First-principles data

orthorhombic PtNiGe$_{2}$ (Pmc2$_{1}$) (-2.4% biaxial strain in the (001) plane, other dimensions held) was studied in WC, where its D(E) averaged from about 0.2 eV below to about 0.2 eV above E$_{F}$ equals 0.273 states/eV per atom.